Calculated properties

Compound & Space group & Functional & ε(0) \\
\hline
Zn$_2$SnSiP$_4$ & I$\bar{4}$ & DFT (PBEsol) & 13.6 \\
K$_2$Na$_2$ThS$_4$ & C2/m & DFT (PBEsol) & 8.2 \\